PdHfAg (space group P4/nmm) by BEEF-vdW → computed bandgap energy 0.0 eV
InMgZr2 (space group Pmmm) by PBEsol → intrinsic resistivity at 300 K 25 uOhm cm
CaSnTeO6 (space group P312) by HISS+SOC → computed minimum direct band gap 5.841 eV
Be2CuAlTe4 (space group I-42m), at 4.5 GPa by HISS → computed minimum direct band gap 2.603 eV